With GGA-PBEsol, we obtain for monoclinic Mg3Zn3S2Se4 (Cm) a calculated minimum direct band gap of 1.890 eV.